DFT results

| Compound | Case | Functional | Remark | Result |
|---|---|---|---|---|
| Zn2SnO4 (P4122) with Ta on 25% of the Sn sites (3.1×10²¹ cm⁻³) | periodic array of neutral dopants, at the undoped r2SCAN lattice, no spin-orbit coupling | TASK on r²SCAN geometries | the same calculation in HSE06 missed its lab check; dopant states pin the Fermi level, so the carrier count is an estimate | optical effective mass along the c axis (undoped host, rigid bands, same electron concentration) 0.551 m_e; basal-plane (⊥ c) electron conductivity mass of the pristine host under equivalent rigid-band n-type doping 0.536 m_e |
| Si3Ge (P-4m2) with a substitutional B concentration of 1.9×10²⁰/cm³ (0.521% of Si lattice sites) | ordered alloy, periodic array of neutral dopants, site next to 4 Si, undoped r2SCAN lattice, site symmetry -42m, no SOC | LAK on r²SCAN geometries | the same calculation in HSE06 missed its lab check; another form is close in energy, and other methods may prefer it | m_opt,c of the pristine host under rigid-band hole doping to the same carrier concentration 0.326 m_e; rigid-band in-plane (⊥ c) optical effective mass of the undoped host at the same hole density 0.330 m_e |
| rutile GeO2 (P42/mnm) doped with Sb on 2.08% of the Ge sites (7.5×10²⁰ cm⁻³) | neutral dopants in a periodic supercell, undoped r2SCAN lattice parameters, without SOC | TASK on r²SCAN geometries | the same calculation in HSE06 missed its lab check | optical effective mass along the c axis (undoped host, rigid bands, same electron concentration) 0.375 m_e; basal-plane (⊥ c) electron conductivity mass of the pristine host under equivalent rigid-band n-type doping 0.460 m_e |
| 2H-MoTe2 (P63/mmc) substitutionally doped with vanadium to 2.6×10²⁰ cm⁻³ (2% of the molybdenum sites) | layered bulk, periodic dopants (q = 0), undoped r2SCAN+rVV10 cell, w/o SOC | LAK on r²SCAN+rVV10 geometries | the same calculation in HSE06 missed its lab check | m_opt,c of the pristine host under rigid-band hole doping to the same carrier concentration 1.71 m_e; rigid-band in-plane (⊥ c) optical effective mass of the undoped host at the same hole density 0.971 m_e |
| GaAlAs2 in the P-4m2 structure with 12.5% Cd occupancy of the Ga sublattice (1.4×10²¹ cm⁻³) | ordered alloy, periodic dopants in charge state q = 0, undoped lattice parameters from r2SCAN, w/o SOC | r²SCAN | the same calculation in HSE06 missed its lab check | m_opt,c of the pristine host under rigid-band hole doping to the same carrier concentration 0.510 m_e; rigid-band in-plane (⊥ c) optical effective mass of the undoped host at the same hole density 0.510 m_e |
| Zn2SnO4 (P4122) with Mo replacing 12.5% of the Zn atoms, i.e. 3.1×10²¹ Mo atoms per cm³ | periodically repeated neutral dopants, site with 6 O neighbors, r2SCAN lattice constants of the pristine host, no SOC | TASK on r²SCAN geometries | the same calculation in HSE06 missed its lab check | optical effective mass along the c axis (undoped host, rigid bands, same electron concentration) 0.599 m_e; basal-plane (⊥ c) electron conductivity mass of the pristine host under equivalent rigid-band n-type doping 0.630 m_e |
| Zn2SnO4 (P4122) with Ga replacing 6.25% of the Zn atoms, i.e. 1.5×10²¹ Ga atoms per cm³ | periodically repeated neutral dopants, site with 6 O neighbors and point symmetry 2, r2SCAN lattice constants of the pristine host, no SOC | HSE06 on r²SCAN geometries | this method missed its lab check; another form is close in energy, and other methods may prefer it | optical effective mass along the c axis (undoped host, rigid bands, same electron concentration) 0.449 m_e; basal-plane (⊥ c) electron conductivity mass of the pristine host under equivalent rigid-band n-type doping 0.457 m_e |
| 2H-MoSe2 (P63/mmc) substitutionally doped with vanadium to 6.7×10²⁰ cm⁻³ (4.17% of the molybdenum sites) | layered bulk, periodic dopants (q = 0), undoped r2SCAN+rVV10 cell, w/o SOC | HSE06 on r²SCAN+rVV10 geometries | this method missed its lab check | m_opt,c of the pristine host under rigid-band hole doping to the same carrier concentration 1.23 m_e; rigid-band in-plane (⊥ c) optical effective mass of the undoped host at the same hole density 0.806 m_e |
| 2H polytype of MoTe2 (P63/mmc) with vanadium replacing 12.5% of the molybdenum (1.6×10²¹ dopant atoms per cm³) | layered bulk, periodic dopants (q = 0), undoped r2SCAN+rVV10 cell, w/o SOC | r²SCAN on r²SCAN+rVV10 geometries | the same calculation in HSE06 missed its lab check | m_opt,c of the pristine host under rigid-band hole doping to the same carrier concentration 2.82 m_e; rigid-band in-plane (⊥ c) optical effective mass of the undoped host at the same hole density 1.14 m_e |
| ZnO (P63mc) with Mo on 1.39% of the Zn sites (5.9×10²⁰ cm⁻³) | periodic array of neutral dopants, at the undoped r2SCAN lattice, site symmetry 3m, no spin-orbit coupling | LAK on r²SCAN geometries | the same calculation in HSE06 missed its lab check | optical effective mass along the c axis (undoped host, rigid bands, same electron concentration) 0.458 m_e; basal-plane (⊥ c) electron conductivity mass of the pristine host under equivalent rigid-band n-type doping 0.475 m_e |
| GaAlAs2 (P-4m2) with a substitutional Be concentration of 6.8×10²⁰/cm³ (6.25% of Al lattice sites) | ordered alloy, periodic dopants in charge state q = 0, undoped lattice parameters from r2SCAN, w/o SOC | HSE06 on r²SCAN geometries | this method missed its lab check | m_opt,c of the pristine host under rigid-band hole doping to the same carrier concentration 0.467 m_e; rigid-band in-plane (⊥ c) optical effective mass of the undoped host at the same hole density 0.471 m_e |
| Zn2SnO4 (P4122) with Cl replacing 3.12% of the O atoms, i.e. 1.5×10²¹ Cl atoms per cm³ | ordered neutral dopants, site coordinated by 3 Zn + 1 Sn, undoped-host r2SCAN lattice, point symmetry 1, no SOC | LAK on r²SCAN geometries | the same calculation in HSE06 missed its lab check | optical effective mass along the c axis (undoped host, rigid bands, same electron concentration) 0.460 m_e; basal-plane (⊥ c) electron conductivity mass of the pristine host under equivalent rigid-band n-type doping 0.470 m_e |